Calculated properties

* zinc-blende GaAs, lead on the gallium site (PbGa), charge state +1: DFT-HSE06 (remark: from a small supercell, whose images affect the defect strongly) onsite force constant Φii of the lead atom along any direction 10.8 eV/Å²
* ligand-transfer intermediate in the gas-phase reaction ZrCl4 + AlI3 → ZrCl3I + AlClI2, singlet, both breaking and forming bonds present: ωB97X-D3(BJ) d(Al–Cl) for the bond formed by the reaction 2.22 angstrom, MBO(Al–Cl) for the bond formed during the reaction 0.75